{"compound": "monoclinic Mo3S3Se2Te", "space_group": "Cm", "system": "-1.5% biaxial strain in the (001) plane", "method": "r²SCAN+D3(BJ)", "lattice parameter along the a axis [Å]": 16.68, "b-axis length [Å]": 3.226, "unit-cell edge length c [Å]": 6.835, "ρ [g/cm³]": 6.285, "nearest-neighbor distance averaged over all atoms [Å]": 2.450, "min. S–1NN distance [Å]": 2.384}
{"compound": "monoclinic titanium disilicide", "space_group": "P2_1/m", "method": "r2SCAN", "lattice parameter along the a axis [Å]": 3.529, "b-axis length [Å]": 3.563, "unit-cell edge length c [Å]": 6.985, "ρ [g/cm³]": 4.066, "nearest-neighbor distance averaged over all atoms [Å]": 2.489, "average nearest-neighbor distance around Ti (CN = 10) [Å]": 2.658, "measured": "TiSi2 (Fddd): density = 4.043 g/cm³"}
{"compound": "monoclinic Mg6Ga3Si2Ge", "space_group": "C2", "method": "r2SCAN", "lattice parameter along the a axis [Å]": 8.898, "b-axis length [Å]": 9.557, "unit-cell edge length c [Å]": 5.679, "ρ [g/cm³]": 3.462, "nearest-neighbor distance averaged over all atoms [Å]": 2.590, "lattice angle β of the conventional cell [deg]": 106.0}
{"compound": "orthorhombic Nb11Os", "space_group": "Immm", "system": "at 6 GPa", "method": "r2SCAN", "lattice parameter along the a axis [Å]": 4.591, "b-axis length [Å]": 6.499, "unit-cell edge length c [Å]": 13.71, "ρ [g/cm³]": 9.843, "nearest-neighbor distance averaged over all atoms [Å]": 2.777, "min. Os–1NN distance [Å]": 2.761}
{"compound": "hexagonal Sc3Pd2Al3Si", "space_group": "P-62m", "method": "PBEsol", "lattice parameter along the a axis [Å]": 7.068, "unit-cell edge length c [Å]": 3.583, "ρ [g/cm³]": 4.893, "nearest-neighbor distance averaged over all atoms [Å]": 2.665}
{"compound": "MgAs2", "space_group": "I4122", "system": "at 2 GPa", "method": "r2SCAN", "lattice parameter along the a axis [Å]": 7.803, "unit-cell edge length c [Å]": 4.557, "ρ [g/cm³]": 4.170, "nearest-neighbor distance averaged over all atoms [Å]": 2.512, "min. As–1NN distance [Å]": 2.454, "distance from As to its farthest first-shell neighbor [Å]": 2.626}
{"compound": "monoclinic Sc2TiIr3", "space_group": "P2/m", "method": "r2SCAN", "lattice parameter along the a axis [Å]": 4.378, "b-axis length [Å]": 3.366, "unit-cell edge length c [Å]": 6.887, "ρ [g/cm³]": 12.33, "nearest-neighbor distance averaged over all atoms [Å]": 2.716, "average nearest-neighbor distance around Ti (CN = 14) [Å]": 2.918}
{"compound": "trigonal Ga2B4As3Sb3", "space_group": "P3m1", "system": "+2% biaxial strain in the (0001) plane", "method": "r2SCAN", "lattice parameter along the a axis [Å]": 3.829, "unit-cell edge length c [Å]": 18.44, "ρ [g/cm³]": 5.480, "nearest-neighbor distance averaged over all atoms [Å]": 2.241, "min. B–1NN distance [Å]": 2.068, "distance from B to its farthest first-shell neighbor [Å]": 2.331}
{"compound": "monoclinic BaSr2CaTe4", "space_group": "P2/m", "method": "r2SCAN", "lattice parameter along the a axis [Å]": 8.236, "b-axis length [Å]": 4.757, "unit-cell edge length c [Å]": 8.242, "ρ [g/cm³]": 4.707, "nearest-neighbor distance averaged over all atoms [Å]": 3.335, "lattice angle β of the conventional cell [deg]": 109.4}
{"compound": "tetragonal BeCN2", "space_group": "I-42d", "system": "at 3 GPa", "method": "r2SCAN", "lattice parameter along the a axis [Å]": 7.591, "unit-cell edge length c [Å]": 5.072, "ρ [g/cm³]": 2.229, "nearest-neighbor distance averaged over all atoms [Å]": 1.341, "min. C–1NN distance [Å]": 1.220, "distance from C to its farthest first-shell neighbor [Å]": 1.220}
{"compound": "rhombohedral Mg2Co3Ga", "space_group": "R-3m", "system": "+2% biaxial strain in the (0001) plane", "method": "r2SCAN", "lattice parameter along the a axis [Å]": 4.994, "unit-cell edge length c [Å]": 11.97, "ρ [g/cm³]": 5.684, "nearest-neighbor distance averaged over all atoms [Å]": 2.604, "min. Ga–1NN distance [Å]": 2.462, "distance from Ga to its farthest first-shell neighbor [Å]": 2.462}
{"compound": "MnCo3Al2", "space_group": "P4/mmm", "method": "r2SCAN", "lattice parameter along the a axis [Å]": 2.853, "unit-cell edge length c [Å]": 8.482, "ρ [g/cm³]": 6.871, "nearest-neighbor distance averaged over all atoms [Å]": 2.457, "average nearest-neighbor distance around Mn (CN = 8) [Å]": 2.465}
{"compound": "orthorhombic MgCdZnTe3", "space_group": "Imm2", "method": "r2SCAN", "lattice parameter along the a axis [Å]": 4.492, "b-axis length [Å]": 4.501, "unit-cell edge length c [Å]": 19.26, "ρ [g/cm³]": 4.987, "nearest-neighbor distance averaged over all atoms [Å]": 2.738, "average nearest-neighbor distance around Te (CN = 4) [Å]": 2.764}
{"compound": "tetragonal Ir5Al4Ge", "space_group": "P4/mmm", "system": "-2% uniaxial strain along [110]", "method": "PBEsol", "lattice parameter along the a axis [Å]": 2.900, "ρ [g/cm³]": 13.98, "nearest-neighbor distance averaged over all atoms [Å]": 2.588, "min. Al–1NN distance [Å]": 2.571, "distance from Al to its farthest first-shell neighbor [Å]": 3.324}
{"compound": "hexagonal Hf2ZrTiN4", "space_group": "P-6m2", "method": "r2SCAN", "lattice parameter along the a axis [Å]": 3.108, "unit-cell edge length c [Å]": 10.74, "ρ [g/cm³]": 10.21, "nearest-neighbor distance averaged over all atoms [Å]": 2.231}
{"compound": "rhombohedral MgHgS2", "space_group": "R3m", "system": "at 2 GPa", "method": "r2SCAN", "lattice parameter along the a axis [Å]": 4.066, "unit-cell edge length c [Å]": 19.73, "ρ [g/cm³]": 5.097, "nearest-neighbor distance averaged over all atoms [Å]": 2.453, "min. Hg–1NN distance [Å]": 2.530, "distance from Hg to its farthest first-shell neighbor [Å]": 2.537}
{"compound": "rhombohedral MgSnTe2", "space_group": "R-3m", "method": "r2SCAN", "lattice parameter along the a axis [Å]": 4.363, "unit-cell edge length c [Å]": 42.93, "ρ [g/cm³]": 5.607, "nearest-neighbor distance averaged over all atoms [Å]": 3.062, "min. Te–1NN distance [Å]": 3.003, "distance from Te to its farthest first-shell neighbor [Å]": 3.181}
{"compound": "Ca2LaSe3", "space_group": "C2/m", "method": "r2SCAN", "lattice parameter along the a axis [Å]": 7.294, "b-axis length [Å]": 4.213, "unit-cell edge length c [Å]": 10.49, "ρ [g/cm³]": 4.698, "nearest-neighbor distance averaged over all atoms [Å]": 2.979, "average nearest-neighbor distance around La (CN = 6) [Å]": 3.060}
{"compound": "zinc-blende cadmium selenide", "space_group": "F-43m", "method": "HSE06", "lattice parameter along the a axis [Å]": 6.144, "ρ [g/cm³]": 5.482, "nearest-neighbor distance averaged over all atoms [Å]": 2.660, "min. Cd–1NN distance [Å]": 2.660, "distance from Cd to its farthest first-shell neighbor [Å]": 2.660, "measured": "a = 6.05 Å (β (cubic)), density = 5.674 g/cm³ (sphalerite)"}
{"compound": "cubic InB3N4", "space_group": "P-43m", "system": "+2% biaxial strain in the (111) plane", "method": "r2SCAN", "lattice parameter along the a axis [Å]": 4.049, "ρ [g/cm³]": 5.090, "nearest-neighbor distance averaged over all atoms [Å]": 1.685, "min. In–1NN distance [Å]": 1.981, "distance from In to its farthest first-shell neighbor [Å]": 1.985, "lattice strain perpendicular to the (111) planes [%]": -1.282}
{"compound": "orthorhombic Sn2Pb3Si3", "space_group": "Cmm2", "system": "-1% biaxial strain in the (001) plane", "method": "r2SCAN", "lattice parameter along the a axis [Å]": 8.688, "b-axis length [Å]": 8.781, "unit-cell edge length c [Å]": 6.429, "ρ [g/cm³]": 6.388, "nearest-neighbor distance averaged over all atoms [Å]": 2.587, "min. Si–1NN distance [Å]": 2.437}
{"compound": "rhombohedral Ti2AlC", "space_group": "R-3m", "method": "r2SCAN", "lattice parameter along the a axis [Å]": 3.056, "unit-cell edge length c [Å]": 20.66, "ρ [g/cm³]": 4.016, "nearest-neighbor distance averaged over all atoms [Å]": 2.302, "measured": "Ti2AlC (P63/mmc): density = 4.11 g/cm³"}
{"compound": "trigonal V2SiMoC4", "space_group": "P3m1", "method": "r2SCAN", "lattice parameter along the a axis [Å]": 3.146, "unit-cell edge length c [Å]": 10.71, "ρ [g/cm³]": 4.958, "nearest-neighbor distance averaged over all atoms [Å]": 1.918, "min. V–1NN distance [Å]": 1.889, "distance from V to its farthest first-shell neighbor [Å]": 2.030}
{"compound": "alpha-germanium(IV) nitride", "system": "-2.4% uniaxial strain along [11-20]", "method": "r2SCAN", "lattice parameter along the a axis [Å]": 8.213, "unit-cell edge length c [Å]": 5.971, "ρ [g/cm³]": 5.302, "nearest-neighbor distance averaged over all atoms [Å]": 1.825, "min. Ge–1NN distance [Å]": 1.818, "distance from Ge to its farthest first-shell neighbor [Å]": 1.847, "measured": "unstrained Ge3N4 (α, P31c): a = 8.202, c = 5.941 Å, density = 5.25 g/cm³"}